DFT results

We ran r²SCAN on Ti13Ge3 in Pmm2 and found that its E_f is -0.3 eV/atom.